Compound, Space group, System, Functional, Calculated bandgap [eV], experiment
HfTiVN3, I4mm, "(001) in-plane biaxial strain of +1%, no out-of-plane cell relaxation", DFT (PBEsol), 0.0, -
Hf3GeO8, Amm2, -, DFT (PBEsol), 2.5, -
PbGeSSe, R3m, -, DFT (PBEsol), 0.2, -
InCu7O4, C2/m, -, hybrid DFT (HSE06), 1.3, -
GeSi2O6, C222, -, HSE06@PBE, 6.4, -
NaAg3Li4S4, P-43m, -1% (001) biaxial strain, DFT (PBEsol), 1.0, -
Li2InScO4, P-3m1, -, GW (G0W0 from PBE), 3.9, -
2H-AlN, -, +1% [1-100] uniaxial strain, HSE06@PBE, 5.5, "unstrained AlN (hexagonal, P63mc): band gap = 5.9 eV (293 K)"